DFT results

1. Sr2Zn2HgAl (P-6m2): SG4 volume 26 Å³/atom
2. ordered In0.6Ga0.4As0.8Sb0.2 (Cm), (010) surface plane, 6.4 Å slab: DFT (LDA) electron affinity 4.7 eV
3. ordered Sb2Se0.5Te2.5 (Cm), neutral antisite Se on the Te sublattice (Se_{Te}) (site 3 of 5), periodic cell with 30 atoms: M06 theoretical widest gap near the Fermi level 1.195 eV, theoretical gap between filled and empty levels 1.195 eV
4. ZrRhPdAl (I-4m2), (100) surface plane, 4.1 Å slab: SCAN+rVV10 work function 3.6 eV
5. Fe5NiAl6 (Cmmm), (010) surface plane, 12.1 Å slab: PET-OMat-S (machine-learned potential) surface energy 1.9 J/m2
6. K2WCl4Br2 (I4/m), substitutional Nb impurity at the W site (Nb_{W}), 1/4 substitution: DFT-PBEsol (remark: doubtful: the cells may be in different spin or electronic states, so their differences needn't come from the stated change) density of states within about 0.4 eV of the Fermi level 0.774 states/eV per atom
7. TiNbZn4 (F-43m), neutral B interstitial (B_{i}), supercell size: 24 atoms, reference: pure elements: vdW-DF3-opt2 (remark: doubtful: it includes the strain energy of another functional's geometry) formation energy 1.2 eV
8. quartz-type GeO2, (10-11) surface plane, 6.9 Å slab: AM05 ionization energy 7.5 eV
9. Pd3NiSi4 (Pm): DFT (LDA) density of states within about 0.4 eV of the Fermi level 0.294 states/eV per atom
10. Zr3Pt2AuAl3 (P-62m), (10-10) surface plane, 11.8 Å slab: DFT-HSE06 theoretical band gap 0.0 eV
11. Ti3NTe (Cmcm), neutral missing Ti atom (v_{Ti}) (site 1 of 2), supercell size: 30 atoms, reference: pure elements: optPBE-vdW (remark: doubtful: it includes the strain energy of another functional's geometry) formation energy 2.0 eV
12. Sn2PtSe6 (R-3), sheet, 1 layer: rev-vdW-DF2 cleavage energy 0.3 J/m2